bare RuAl(110) surface, surface Ru atom (bonded to 6 Al and 4 Ru, and to O of the adsorbate; 0.1 Å above the adsorbate-free surface's top heavy atom) beside reacted MoO2Cl2 (split into Cl2MoO (on Al and Ru) and O (on Al and Ru)), adsorbed at an areal density of 1.00/nm²; r2SCAN ΔSCF on r2SCAN+rVV10 geometries (remark: its lab check passed, but had no case like this; other products may be lower); core-level Ru 3d5/2 binding-energy shift (relative to the substrate's own line) 0.06 eV; initial-state part of the Ru 3d5/2 shift (relative to the substrate's own line) 0.23 eV; final-state (screening) part of the Ru 3d5/2 shift (relative to the substrate's own line) -0.17 eV